Simulation summary

harmonic transition-state theory on r2SCAN+rVV10//rev-vdW-DF2 gives AlF + H → Al + HF (all species adsorbed on Ru(0001)) (remark: the same calculation in rev-vdW-DF2 missed its lab check on barriers; only an estimate, as no saddle converged) a log₁₀(k_1/s⁻¹), forward step, per site with θ = 1 for each adsorbed reactant, T = 200 °C of -14.4, a log₁₀(k_1/s⁻¹), forward step, per site with θ = 1 for each adsorbed reactant, T = 300 °C of -9.3, a log₁₀(k_1/s⁻¹), forward step, per site with θ = 1 for each adsorbed reactant, T = 400 °C of -5.7 and a log10 of the backward rate constant in site⁻¹ s⁻¹ at 300 °C and unit coverages of 12.8.

DFT (PBEsol) gives antipolar orthorhombic (Pbca) HfO2 (clamped to the polar phase's (111) plane at +1% biaxial strain, in its own lowest orientation) (remark: not checked against measurements) a relative energy with respect to the ferroelectric Pca2_1 film of -12.0 meV per formula unit.

RPBE on r2SCAN+rVV10 geometries predicts that Ti single atom on pristine InSe monolayer, free-standing (remark: not checked against measurements; the highest hop lies on one face, not in the crossing; assumes that the spin changes freely; a lower state that displaces an atom of the sheet isn't counted) has a permeation barrier across the sheet, referenced to the lowest-energy site of 0.98 eV.

ωB97M-V//ωB97X-D3(BJ) predicts that the gas-phase dissociation NiCpH⁺ (rearranged) → NiCp + H⁺ (remark: not checked against measurements) has a dissociation energy (T = 0 K) of 9.24 eV.

hybrid DFT (HSE06) predicts that the complex formed by antisite Zn on the Ga sublattice and Si substituting for Ga in indium gallium zinc oxide [P2/m] (Ga and Zn ordered in rows, charge +1, spin 1/2, about C1 symmetry, nucleus: Zn with 5 O at 1.95 to 2.17 Å, part of the defect, 2.15 Å from the atom with the most spin) has a local spin population from Voronoi analysis of -0.004 electrons, a s contribution to the site's PAW-sphere spin magnetisation of -0.002 electrons, a N_p↑ − N_p↓ in the atom's PAW sphere of -0.004 electrons and a d-projected spin magnetization within the atom's PAW sphere of 0.003 electrons.

HSE06-D3(BJ)//r2SCAN+rVV10 predicts that the reaction O-H* + Ru(EtCp)2 → O-Ru(EtCp)* + EtCpH (Ru(EtCp)2 = bis(ethylcyclopentadienyl)ruthenium) at a full inhibitor layer of (dimethylamino)trimethylsilane (bound by SiMe3(NMe2) + H* → SiC3H9* + C2H7N; 2.0 per nm²), less one molecule per cell, on β-Si3N4(0001) with 6.0 OH and 6.0 NH per nm² (1.50 nm² cell) (remark: not checked against measurements; the slab has a lower form) has an energy change of reaction from isolated reactants to adsorbed products of 0.26 eV and a reaction energy from the separated reactants to the separated products of 1.80 eV.

PBEsol ΔSCF on r2SCAN+rVV10 geometries gives an Al atom (in C4H10Al; bonded to 2 C, and to O of the surface) of reacted AlEt3 (split into C4H10Al (on O) and C2H5 (on Si)) on dried amorphous SiO2 substrate with exposed, strained silicon sites and 1.4 × 10¹⁴ free OH groups per cm² (θ = 0.69 nm⁻²) (remark: its lab check passed, but had no case like this; one small patch, and a learned potential made the glass; the surface is metastable, as it has a lower form; its calibration, in a metal, may not carry over; other products may be lower) an E_B(Al 2p3/2) (adsorbate-free surface E_vac = 0, calibrated to one experimental line) of 79.28 eV.

HSE06 ΔSCF on r2SCAN geometries gives a Ga atom (neighbours O at 1.85, 1.85, 1.89 and 1.89 Å; nearest metal Ga at 2.98 Å; 2.15 Å from the defect) at an O vacancy (charge +2; the missing O was bonded to 1 In and 2 Ga; nearest metals Ga at 1.7 Å, Ga at 2.1 Å, In at 2.8 Å, Zn at 3.0 Å and Ga at 3.4 Å) in non-crystalline In–Ga–Zn oxide with [In]:[Ga]:[Zn] = 1:4:1 (remark: not checked against measurements; a learned potential made the glass; without the cell's charged background, about 0.2 eV higher per unit of positive charge) a Ga 2p core-level binding energy shift relative to the Ga average in the defect-free film of 0.73 eV.

r2SCAN on r2SCAN+rVV10 geometries gives one CO molecule in organosilicate glass (SiCOH) with CH3/Si = 1/3 (Si30C10O55H30 model) (remark: not checked against measurements; the glass is a bond-switching model; in some cells the gas only turns or shifts at the saddle, or the top is approximate, as no saddle converged, or a lower path may be missing) a median of E_TS − E_gas for permeation over 5 cells (TS: highest point of the easiest path through the glass, gas: free-gas reference state) of 0.61 eV.

r2SCAN ΔSCF on r2SCAN+rVV10 geometries gives a Ga atom (in C4H10Ga; bonded to 2 C, and to Co and Si of the surface) of reacted GaEt3 (split into C4H10Ga (on Co and Si) and C2H5 (on Si)) on bare CoSi2(111), ending in a Si-Co-Si trilayer (coverage 0.91 per nm²) (remark: not checked against measurements; other products may be lower) a core-level Ga 2p3/2 binding-energy shift (relative to Ga bonded to 3 C in gaseous GaEt3, after adding the adsorbate-free surface's work function) of -1.64 eV, an initial-state part of the Ga 2p3/2 shift (relative to Ga bonded to 3 C in gaseous GaEt3, after adding the adsorbate-free surface's work function) of 1.09 eV and a final-state (screening) part of the Ga 2p3/2 shift (relative to Ga bonded to 3 C in gaseous GaEt3, after adding the adsorbate-free surface's work function) of -2.73 eV.

HSE06 on r2SCAN geometries gives a hydroxyl's H at interstitial H (charge -1; with two electrons trapped on metals) in amorphous InZnO_x (In/Zn = 1/3) (remark: such values missed their lab check, which had only other elements; a learned potential made the glass; most sites may ionize in a larger cell; some sites include a lasting rearrangement of the glass; most sites are probably less stable than at charge +1) a ²H C_Q magnitude (mean of 16 sites) of 0.219 MHz, a minimum magnitude of the ²H quadrupolar coupling constant C_Q over 16 sites of 0.091 MHz, a largest ²H NMR quadrupolar coupling magnitude C_Q in a set of 16 sites of 0.296 MHz, a 1σ scatter of absolute ²H C_Q values over 16 sites of 0.058 MHz, a ²H nuclear quadrupole coupling constant C_Q for H on O coordinated to 1 In and 2 Zn (mean absolute value, 8 sites) of 0.219 MHz and a size of the quadrupole coupling C_Q of ²H (mean over the 3 sites where its O is bonded to 3 Zn) of 0.211 MHz.

B2GP-PLYP-D3(BJ)//ωB97X-D3(BJ) predicts that the gas-phase dissociative ionization e⁻ + ZnMe(OAc) → ZnMe + OAc⁺ (rearranged) + 2 e⁻ (remark: not checked against measurements) has a thermochemical threshold at 0 K of 12.13 eV.

PBE0-D3(BJ) on r2SCAN+rVV10 geometries predicts that the reaction Hf-O + H2O → Hf-OH + H-O of one molecule with one Hf-O bond in amorphous HfSiO4 network (single representative site, r(Hf–O) = 2.24 Å, 6 O on the attacked Hf, 1 Si + 2 Hf on the leaving O, angles to the bond 104°/127°) (remark: barely checked against measurements; a learned potential made the glass; other bonds change too; probably about 0.2 eV too low, to judge by coupled cluster on molecules; the search is unsure in glasses with a metal; includes the molecule's move from another atom, where it may react more easily; the attacked bond doesn't fully break) has a barrier to reaction from the molecule's energetically most favourable state beside the bond of 1.15 eV.

rev-vdW-DF2//r2SCAN+rVV10 predicts that the removal of one surface atom as MgCl2(g) on MgO(100) from a bare start, with 5.7 O per nm² substituted, each by 2 Cl (1.41 nm² slab cell) (remark: not checked against measurements; a rebuilt layer, which a real surface needn't reach; an upper bound) has a ΔE_removal at the most favorable site found, with any ligands drawn from the surface of 2.93 eV.

RPBE//rev-vdW-DF2 predicts that the reaction TaCp2* → Ta(cyclo[CCHCHCHCH])(Cp)* + H* on Si-terminated TaSi2(10-12) (remark: this method puts whole depositions too far uphill) has a ΔE_rxn (species adsorbed separately) of -0.77 eV.

HSE06-D3(BJ)//r2SCAN+rVV10 gives the reaction H* + H* → H2(g) (recombinative desorption) at two neighbouring top atoms (N-H and N-H) on H-terminated GaN(000-1) (H on 3 of every 4 surface atoms, 1.05 nm² slab cell) (remark: not checked against measurements; its electronic state is in doubt) a ΔE_r to the adsorbed product state, prior to desorption of 5.09 eV and a desorption energy of the gas-phase product of 0.08 eV.

r2SCAN on HSE06 geometries gives the complex formed by an O interstitial and N substituting for C in 4H-carborundum [P6_3mc] (4H polytype, charge 0, spin 1/2, on the quasi-cubic site of C, about Cs symmetry, nucleus: Si with 1 O at 1.62 Å, 2 C at 1.85 Å and 1 N at 1.95 Å, with the most spin) (remark: this charge is never the stable one; the isotropic part lacks core polarization) an isotropic ²⁹Si hyperfine parameter A_iso of -276 MHz and an anisotropic ²⁹Si hyperfine constant b (A∥ = a + 2b) of -30.8 MHz.

optB88-vdW//r2SCAN+rVV10 predicts that the reaction MoO2Cl2 → MoO2Cl* + Cl* at a full inhibitor layer of acetylacetone (enol) (bound by Hacac → C5H7O2* + ½ H2; 2.7 per nm²), less one molecule per cell, on Cu (111), bare (in-plane cell area 1.48 nm²) (remark: not checked against measurements; the inhibitors move aside, over an unknown barrier) has an energy change of reaction from isolated reactants to adsorbed products of -1.84 eV.

DFT (r2SCAN) predicts that C on N's site next to a vacancy of B in BN [F-43m] (charge -2) has a mean QTAIM charge q(B) of 3 atoms 1.9 Å from the centre of the defect of 2.12 e, a mean QTAIM charge q(N) of 3 atoms 2.1 Å from the centre of the defect of -2.14 e, a mean QTAIM charge q(B) of 3 atoms 2.7 Å from the centre of the defect of 2.20 e, a mean QTAIM charge q(N) of 3 atoms 3.2 Å from the centre of the defect of -2.15 e and a mean QTAIM charge q(B) of 3 atoms 3.2 Å from the centre of the defect of 2.20 e.

PBEsol ΔSCF on r2SCAN+rVV10 geometries gives a C atom (bonded to 3 H and Hf) of gaseous methoxo(methyl)bis(methylcyclopentadienyl)hafnium (Hf(MeCp)2Me(OMe)) (isolated gas-phase molecule) (remark: its lab check passed, but lacked some of these elements) an E_B(C 1s) (E_vac = 0, calibrated to one experimental line) of 288.31 eV and a C 1s BE shift from C with 4 bonded H neighbors in CH4 vapor of -2.53 eV.

r2SCAN+rVV10 predicts that Sn single atom on a free-standing 1H-MoS2 monolayer with a single O-for-S substitution in the top S layer (at the transition state for crossing the sheet) has an out-of-plane position relative to the sheet centre plane of -1.16 Å, a Bader partial charge of tin of 1.07 e, a Hirshfeld-partitioned spin magnetization on Sn of 0.00 μ_B, a total spin magnetic moment of 0 μ_B, a shortest Sn–S distance d_min of 2.25 Å and a shortest Sn–Mo distance d_min of 2.52 Å.

harmonic transition-state theory on optB88-vdW//rev-vdW-DF2 predicts that MoO(OH)I2* dissociation into MoOI2* and OH* on Mo(321) (remark: the same calculation in rev-vdW-DF2 missed its lab check on barriers; a bond is so stretched that an adsorbate may be little more than its pieces; the barrier may be far too high, as the path may not begin at the reactant's lowest pose) has a log10 of the forward rate coefficient in s⁻¹ at 200 °C of 8.9, a log10 of the forward rate coefficient in s⁻¹ at 300 °C of 9.6, a log10 of the forward rate coefficient in s⁻¹ at 400 °C of 10.1 and a log10 of the backward rate constant in site⁻¹ s⁻¹ at 300 °C and unit coverages of 3.9.

PBE0-D3(BJ)/SMD//B3LYP-D4 predicts that the formation of YF3(H2O) and Y(OH)3(H2O) from HF and Y(OH)2(OYF2(H2O))(H2O) in aqueous solution (undissociated solutes at 1 mol L⁻¹ in pure water, no explicit solvent molecules) (remark: checked against only a few measurements; the continuum hydrates HF too weakly) has a reaction free energy at 25 °C of -28.3 kJ mol⁻¹.

PBE0-D3(BJ)//ωB97X-D3(BJ) predicts that the insertion channel of the gas-phase SiH2 + Ti(CH3)Cl3 reaction leading to Ti(SiH2Cl)(CH3)Cl2 (remark: the same calculation in ωB97M-V missed its lab check on activation energies) has an enthalpy change at 298 K from the separated reactants to the singlet activated complex of step 2 of 2 of -145.5 kJ mol⁻¹.

r2SCAN+rVV10 predicts that Ru/1H-MoSe2 free-standing monolayer with a four-Se vacancy cluster made of two adjacent empty columns (one Ru atom) (at the relaxed adatom position) has a Bader partial charge of ruthenium of -0.11 e, a Hirshfeld-partitioned spin magnetization on Ru of 0.56 μ_B, a total spin magnetic moment of 0 μ_B, a shortest Ru–Mo distance d_min of 2.44 Å and a shortest Ru–Se distance d_min of 2.52 Å.

transition-state theory on rev-vdW-DF2//r2SCAN+rVV10 predicts that the reaction H* + H* → H2(g) (recombinative desorption) at the two atoms of one dimer (Si-H and Si-H) on H-terminated Si(001)-(2×1) under +3.0% in-plane strain (in-plane supercell area 2.51 nm²) (remark: r2SCAN+rVV10 missed its lab check on barriers) has a log10 of the rate coefficient for crossing the barrier, in s⁻¹, at 400 °C of -4.8, a log10 of the rate coefficient for crossing the barrier, in s⁻¹, at 600 °C of -0.6, a log10 of the rate coefficient for crossing the barrier, in s⁻¹, at 800 °C of 2.0 and a log10 of the rate coefficient for crossing the barrier, in s⁻¹, at 1000 °C of 3.9.

RPBE on rescaled rev-vdW-DF2 geometries predicts that substitutional S at a site 5.2 Å below the Rh(110) surface (remark: the same calculation in rev-vdW-DF2 missed its lab check on pure metals) has a formation energy of substitutional S on the Rh site relative to H2S(g) − H2(g) and Rh(s) of 1.32 eV.

DFT (PBEsol) gives a single Rh adatom on 1L-MoSe2 (no chemical reaction with the support) (remark: the same calculation in r2SCAN+rVV10 missed its lab check) an adsorption energy relative to the isolated gas-phase atom (positive = exothermic) of 3.54 eV.

rev-vdW-DF2 predicts that adsorbed WF6 on clean TiN(100) (associative (non-dissociative) adsorption at 0.86 nm⁻²) (remark: the same calculation in r2SCAN+rVV10 missed its lab check) has a binding energy to the surface (negative if bound) of -2.95 eV.

PBEsol on HSE06 geometries gives C substituting for N in wurtzite aluminium nitride (charge 0, spin 1/2, about Cs symmetry, nucleus: Al with 3 N at 1.87 to 1.89 Å and 1 C at 2.03 Å, 2.03 Å from the atom with the most spin) (remark: the isotropic part lacks core polarization) an isotropic component of the aluminum-27 hyperfine interaction of 41.0 MHz and a ²⁷Al dipolar hyperfine coupling b (A_∥ = a_iso + 2b) of 14.7 MHz.

HISS predicts that O interstitial in amorphous In-Ga-Zn-O (In:Ga:Zn = 3:1:1) (at a site where it rests at charge 0 as a peroxide ion, with O bonded to Zn at 2.00 Å, In at 2.19 Å, In at 2.21 Å, and O bonded to In at 2.33 Å, In at 2.42 Å, Zn at 2.50 Å, In at 2.55 Å) (remark: a learned potential made the glass; not checked against measurements, and a related check on crystals missed; a single hole may be bound too weakly; one site in one model) has a (0/-) thermodynamic transition level below the conduction band edge of 1.20 eV, a (-/2-) thermodynamic transition level below the conduction band edge of 1.40 eV, a (0/-) thermodynamic transition level above the valence band edge of 1.81 eV and a (-/2-) thermodynamic transition level above the valence band edge of 1.60 eV.

r2SCAN+rVV10 gives the reaction Al-O + HF → Al-F + H-O of one molecule with one Al-O bond in amorphous Al2O3 network (for cleavage of one 1.85 Å bond selected for a low transition-state energy, where the attacked Al has 5 O neighbors and the departing O has 3 Al neighbors, with angles of 92° and 145° to the bond at that O) (remark: a learned potential made the glass; the attacked bond doesn't fully break) a zero-point energy correction to the transition-state energy relative to the free gas and the empty glass of 0.03 eV and a ZPE(products) − ZPE(free reactant molecule) − ZPE(empty glass) of 0.11 eV.